First-principles data

r2SCAN meta-GGA gives Au2KRbF8 (I-4, #82) a CBM effective mass of 9.50 m0.

r2SCAN+rVV10 predicts that NbPF10 (P-1, #2) has a CBM effective mass of 12.00 m0.

r2SCAN meta-GGA gives Hg3BeS4 (I-42m) a CBM effective mass of 0.12 m0.

r2SCAN+rVV10 predicts that Al2GaCsCl8 (R-3, #148) has a CBM effective mass of 0.76 m0.

r2SCAN+rVV10 gives Rb2Li2ThTe4 (C2/m) a CBM effective mass of 0.71 m0.

r2SCAN+rVV10 gives Na3La2PuTe6 (C2/m) a CBM effective mass of 22.00 m0.

r2SCAN+U gives CoLa2O5 (P1, #1) a CBM effective mass of 1.50 m0.

r2SCAN+U predicts that Ba3Co2O8 (R-3m) has a CBM effective mass of 2.70 m0.

r2SCAN+U predicts that Ca2CoTaO6 (P21/m) has a CBM effective mass of 25.00 m0.

r2SCAN+rVV10 gives Bi3ScSr3 (C2/m, #12) a CBM effective mass of 0.97 m0.

r2SCAN+rVV10 gives BeCd4Se5 (I-4, #82) a CBM effective mass of 0.14 m0.

r2SCAN meta-GGA gives Cs3CuCd2F9 (C2/m) a CBM effective mass of 8.80 m0.

r2SCAN+rVV10 predicts that ordered Cs1.5K0.5Se (P-4m2, #115) has a CBM effective mass of 0.35 m0.

r2SCAN+U+rVV10 gives C14H26MnO20S2 (P-1) a CBM effective mass of 4.40 m0.

r2SCAN meta-GGA predicts that BaSrTi2O6 (I4mm) has a CBM effective mass of 0.69 m0.

r2SCAN meta-GGA gives GaCaLiP2 (C2/m, #12) a CBM effective mass of 0.37 m0.

r2SCAN+rVV10 gives inverse perovskite Ba3SiO a CBM effective mass of 0.48 m0.

r2SCAN meta-GGA predicts that Pt2Y2S7 (Fd-3m, #227) has a CBM effective mass of 0.46 m0.

r2SCAN+U+rVV10 predicts that KPbVBr6 (P-31c) has a CBM effective mass of 16.00 m0.

r2SCAN+rVV10 gives Ag2CaSiSe4 (I222, #23) a CBM effective mass of 0.23 m0.

r2SCAN+rVV10 gives Ni(C2H8N2)(C2O4) (C2/m, #12) a CBM effective mass of 1.90 m0.

r2SCAN+rVV10 predicts that Cd2PbCs3Br9 (P-3m1, #164) has a CBM effective mass of 0.27 m0.

r2SCAN meta-GGA gives HfMnLiS4 (Imma, #74) a CBM effective mass of 0.96 m0.

r2SCAN+rVV10 predicts that AgKCl2 (P21/c, #14) has a CBM effective mass of 0.48 m0.